With DFT-PBEsol, we obtain for Bi4SO3Te2 in C222 a D(E) averaged from about 0.4 eV below to about 0.4 eV above E_F of 0.145 states/eV per atom.

Calculations on MgIrGe in P4/nmm with HSE12 yield a D(E) averaged from about 0.2 eV below to about 0.2 eV above E_F of 0.330 states/eV per atom.

Calculations on the (010) surface of CoAl2TeO8 in Cmmm (9.5 Å film) with DFT (r2SCAN) yield a ⟨d_NN⟩ of 1.867 Å, a distance between the top and bottom atomic planes of the slab of 8.925 Å and a minimum interatomic distance of 1.834 Å.

With SevenNet-l3i5+D3(BJ) (machine-learned potential), we obtain for Bi4Te4SO in P2/m a K_0 of 41 GPa.

Calculations on a 2D sheet of ordered W0.4Mo0.6Se2 in Cm (2 layers) with r2SCAN+D3(BJ) (remark: doubtful) yield an IP of 5.22 eV.

Calculations on NaBC in P-6m2 with DD-RSH-CAM (remark: doubtful: the step to a band edge, which was taken from another method's bands, may not hold here) yield a calculated max. energy gap near E_F of 1.053 eV and a calculated HOMO-LUMO gap of 1.053 eV.

Calculations on a neutral vacancy on the Se sublattice (V_Se) (next to 3 Mo) in Mo3ReS4Se4 in Pmm2 (24-atom cell, from the pure elements) with vdW-DF-cx (remark: doubtful: it includes the strain energy of another functional's geometry) yield an E_form of 3.05 eV.

With r2SCAN+SOC, we obtain for Pt at the Au position (Pt_Au) (next to 9 Au and 3 Cu) in Au3Cu2 in R-3m (1 in 21) a D(E) averaged from about 0.4 eV below to about 0.4 eV above E_F of 0.305 states/eV per atom.

Calculations on a neutral vacancy on the P sublattice (V_P) (site 2 of 3) in ordered In0.2Al0.8P in I-4m2 (50-atom cell) with DFT-PBEsol yield a M_tot per cell of 1 μB and a largest local spin magnetic moment μ_spin of 0.058 μB.

With DFT (r2SCAN), we obtain for Ca2Pt2Cd in Immm a cell volume per atom of 22.3 Å³ per atom.

Calculations on Ga6N3PAs2 in P31m with DFT-PBEsol yield a ΔH_f of -0.15 eV/atom.

Calculations on Rh3Sn4 in R-3m with OFR2 yield a D(E) averaged from about 0.4 eV below to about 0.4 eV above E_F of 0.463 states/eV per atom.

Calculations on SrSnF6 in P312 with HSE06+BSE yield an E_b (lowest direct exciton) of 2.825 eV, an optical gap (lowest bright exciton) of 5.601 eV and a RI at 589 nm (incl. excitons) of 1.445.

With DFT (r2SCAN), we obtain for a neutral Si interstitial (Si_i) in Sr2Pt4Al3Si in C222 (30-atom cell, from the pure elements) (remark: doubtful: it includes the strain energy of another functional's geometry) an E_form of 2.00 eV.

Calculations on neutral interstitial O (O_i) in ordered La7In0.5Al0.5 in P4/mmm (32-atom cell, from the pure elements) with hybrid DFT (HSE06) (remark: doubtful: it includes the strain energy of another functional's geometry) yield an E_form of -5.44 eV.

Calculations on neutral interstitial O (O_i) in ordered Ga0.4Al0.6P in I-4m2 (50-atom cell, from the pure elements) with hybrid DFT (HSE06) yield an E_form of -1.83 eV.